Crystal	Case	Theory	Remark	Result
reaction Ni(iPr-dad)2* → Ni(CH3CH(CH3)NCHCHNC(CH3)CH3)(iPr-dad)* + H* on Ni/Si-terminated NiSi(111) precovered with 0.6 iPr-dad per nm²	1.54 nm² cell, iPr-dad: 1,4-diisopropyl-1,4-diazabutadiene	optB88-vdW//rev-vdW-DF2	the same calculation in rev-vdW-DF2 missed its lab check on clean surfaces' barriers; the layer rearranges into a higher form than its reference, and a lower one may exist	activation barrier from the adsorbed reactant 0.86 eV
dissociation of adsorbed CCHCHO into adsorbed CCHCO and H on Pt(111)	-	RPBE//rev-vdW-DF2	-	activation barrier from the adsorbed reactant 0.51 eV
reaction Cu(P(CH3)3)(Cp)* → Cu(cyclo[CCHCHCHCH])(P(CH3)3)* + H* on Cu(111)	-	rev-vdW-DF2	this method missed its lab check	activation barrier from the adsorbed reactant 1.31 eV; energy of the transition state relative to the gas-phase reactant -0.41 eV
cyclo[CH(O)CHCHCHCHCH]_ads → cyclo[CCHCH(O)CHCHCH]_ads + H_ads at the tungsten (110) surface	-	RPBE//rev-vdW-DF2	-	activation barrier from the adsorbed reactant 0.68 eV